Simulation summary

Q: What does r2SCAN on HSE06 geometries give for F on O's site next to a vacancy of Ge in rutile GeO2 (space group P42/mnm) (charge -2, spin 1/2, about Cs symmetry, nucleus: Ge with 6 O at 1.86 to 1.91 Å, 1.91 Å from the atom with the most spin)?
A: The CQ(⁷³Ge) is 11.7 MHz and the atomic spin population (Voronoi partitioning) is -0.009 electrons.

Task: estimate the r2SCAN on HSE06 geometries result for C on O's site next to Ge on Si's site in alpha-quartz SiO2 (space group P3221) (charge -1, spin 1/2, about C1 symmetry, nucleus: Ge with 3 O at 1.78 Å and 1 C at 1.82 Å, part of the defect, 1.82 Å from the atom with the most spin).
Answer: CQ(⁷³Ge) 72.9 MHz and atomic spin population (Voronoi partitioning) 0.031 electrons

Q: What does HSE06 hybrid DFT give for a Ge_In-N_O pair in cubic indium sesquioxide (charge +1, spin 1/2, on the In site with 6 O at a mean 2.18 Å, about C1 symmetry, nucleus: Ge with 5 O at 1.93 to 1.99 Å and 1 N at 1.96 Å, part of the defect, 1.96 Å from the atom with the most spin) (remark: this charge is never the stable one)?
A: The CQ(⁷³Ge) is 31.4 MHz, the nuclear quadrupole coupling asymmetry η is 0.45, the atomic spin population (Voronoi partitioning) is -0.009 electrons, the s contribution to the site's PAW-sphere spin magnetisation is -0.006 electrons and the PAW-sphere p spin population of the atom is -0.009 electrons.

Q: What does HSE06 hybrid DFT give for a Ge_Si-V_C pair in 4H-carborundum (4H polytype, charge +1, spin 1/2, on the hexagonal site of Si and the quasi-cubic site of C, about Cs symmetry, nucleus: Ge with 3 C at 1.95 to 2.01 Å, part of the defect, 3.12 Å from the atom with the most spin)?
A: The CQ(⁷³Ge) is -44.5 MHz, the nuclear quadrupole coupling asymmetry η is 0.51, the atomic spin population (Voronoi partitioning) is 0.145 electrons, the s contribution to the site's PAW-sphere spin magnetisation is 0.025 electrons, the PAW-sphere p spin population of the atom is 0.062 electrons and the d-orbital spin population in the atom's PAW sphere is 0.006 electrons.

Task: estimate the r2SCAN on HSE06 geometries result for Ge_Zr in baddeleyite (zirconium oxide) (charge +1, spin 1/2, about C1 symmetry, nucleus: Ge with 6 O at 1.85 to 2.18 Å, part of the defect, 2.88 Å from the atom with the most spin).
Answer: CQ(⁷³Ge) -21.7 MHz and atomic spin population (Voronoi partitioning) -0.003 electrons

Task: estimate the r2SCAN on HSE06 geometries result for a Ge_Ga-V_Ga pair in monoclinic gallia (charge 0, spin 1, on the Ga site with 4 O at a mean 1.84 Å and the Ga site with 4 O at a mean 1.84 Å, about C2h symmetry, nucleus: Ge with 6 O at 1.90 to 1.93 Å, part of the defect, 3.72 Å from the atom with the most spin).
Answer: CQ(⁷³Ge) -13.2 MHz and atomic spin population (Voronoi partitioning) -0.001 electrons

Task: estimate the PBEsol on HSE06 geometries result for Ge on Al's site next to a vacancy of Al in α-Al2O3 (space group R-3c) (charge -1, spin 1/2, about C1 symmetry, nucleus: Ge with 6 O at 1.84 to 1.95 Å, part of the defect, 5.46 Å from the atom with the most spin).
Answer: CQ(⁷³Ge) -6.98 MHz and atomic spin population (Voronoi partitioning) 0.000 electrons

Q: What does HSE06 hybrid DFT give for Ge_N in beta-trisilicon tetranitride (space group No. 176) (charge +2, spin 1/2, on the N site with 3 Si at a mean 1.73 Å, about C1 symmetry, nucleus: Ge with 1 N at 2.07 Å and 3 Si at 2.23 to 2.35 Å, part of the defect and with the most spin) (remark: this charge is never the stable one)?
A: The CQ(⁷³Ge) is 169 MHz, the nuclear quadrupole coupling asymmetry η is 0.63, the atomic spin population (Voronoi partitioning) is 0.334 electrons, the PAW-sphere p spin population of the atom is 0.253 electrons and the d-orbital spin population in the atom's PAW sphere is 0.007 electrons.

Task: estimate the PBEsol on HSE06 geometries result for Ge_N in wurtzite gallium(III) nitride (space group No. 186) (charge +1, spin 1, about C3v symmetry, nucleus: Ge with 4 Ga at 2.26 to 2.35 Å, part of the defect and with the most spin).
Answer: CQ(⁷³Ge) 111 MHz and atomic spin population (Voronoi partitioning) 0.716 electrons